First-principles data

gamma-WO<sub>3</sub>, -1% (001) biaxial strain by DFT-PBEsol -> longest distance from O to its first shell of neighbours 2.014 Å, strain normal to the (001) plane 0.568 %
Mg<sub>3</sub>CdZn<sub>4</sub>O<sub>8</sub> [Pm], at 12 gigapascals by DFT-PBE -> longest distance from O to its first shell of neighbours 2.208 Å, change in volume -8.143 %
Al2TaNbO8 [Cm], -1.2% biaxial strain in the (010) plane by DFT-PBE -> longest distance from O to its first shell of neighbours 2.167 Å, strain normal to the (010) plane 0.788 %
Ca<sub>4</sub>SnPbO<sub>8</sub> [P2/m], -2% (100) biaxial strain by DFT-r2SCAN -> longest distance from O to its first shell of neighbours 2.494 Å, strain normal to the (100) plane 1.191 %
Pb<sub>2</sub>HfTiO<sub>6</sub> [Pmm2], -0.5% (001) biaxial strain by DFT-PBEsol -> longest distance from O to its first shell of neighbours 2.275 Å, strain normal to the (001) plane 0.770 %
KLaRu2O6 [Amm2] by DFT-PBEsol -> longest distance from O to its first shell of neighbours 2.056 Å
CuGaO2 [Pna21], -0.5% biaxial strain in the (100) plane by DFT-PBEsol -> longest distance from O to its first shell of neighbours 1.948 Å, strain normal to the (100) plane 0.630 %
bilayer iridate Sr<sub>3</sub>Ir<sub>2</sub>O<sub>7</sub> [Ccce], uniaxial strain ∥ [100]: +1% by DFT-r2SCAN -> longest distance from O to its first shell of neighbours 2.031 Å, mean transverse strain -0.341 %
ordered Mg<sub>0.375</sub>Zn<sub>0.625</sub>O [Pm], uniaxial strain ∥ [001]: -2% by DFT (LDA) -> longest distance from O to its first shell of neighbours 1.969 Å, mean transverse strain 0.730 %
ordered Hf<sub>0.5</sub>Zr<sub>0.5</sub>O<sub>2</sub> [P2<sub>1</sub>], -3.6% (001) biaxial strain by DFT-PBEsol -> longest distance from O to its first shell of neighbours 2.282 Å, strain normal to the (001) plane 3.813 %
Mg<sub>4</sub>SnZnO<sub>6</sub> [P2/m], at 6 gigapascals by DFT-PBEsol -> longest distance from O to its first shell of neighbours 2.376 Å, change in volume -3.821 %
Li<sub>4</sub>MoCrO<sub>8</sub> [Amm2], uniaxial strain ∥ [010]: -0.8% by DFT-PBEsol -> longest distance from O to its first shell of neighbours 2.023 Å, mean transverse strain 0.158 %
YLuTa2O8 [P2], +3% biaxial strain in the (001) plane by DFT-PBEsol -> longest distance from O to its first shell of neighbours 2.009 Å, strain normal to the (001) plane -1.761 %
Sr3HfTi2O9 [Cmmm], +1% biaxial strain in the (001) plane by DFT-PBEsol -> longest distance from O to its first shell of neighbours 2.067 Å, strain normal to the (001) plane -0.504 %
HfZr<sub>2</sub>TiO<sub>8</sub> [Cm], uniaxial strain ∥ [100]: +2.25% by DFT-PBE -> longest distance from O to its first shell of neighbours 2.273 Å, mean transverse strain -0.834 %
TiWO<sub>5</sub> [Amm2], +1.2% (001) biaxial strain by DFT-r2SCAN -> longest distance from O to its first shell of neighbours 2.009 Å, strain normal to the (001) plane -0.754 %